With AM05, we obtain for LuLi4Ag in P6/mmm (remark: doubtful: it includes the strain energy of another functional's geometry) a mixing enthalpy with respect to C2/m LuAg5 and C2/m LuLi5 of -29.18 meV per atom.